## Li$_4$K$_2$O$_3$ (P4/nmm, no. 129)
DFT (r2SCAN) results
B$_0$: 41 GPa

## Co$_5$FeScP$_4$ (Amm2, no. 38)
DFT (r2SCAN) results
B$_0$: 216 GPa

## orthorhombic perovskite barium cerate (Pnma, no. 62), without spin polarization
DFT (r2SCAN) results
B$_0$: 120 GPa

## RbK3Pd2C4 (Pm)
r2SCAN+rVV10 results
B$_0$: 38 GPa